Computed values

Q: What does PBEsol give for MgTi5Ni6 [No. 71]?
A: The cell volume per atom is 13.3 Å3/atom.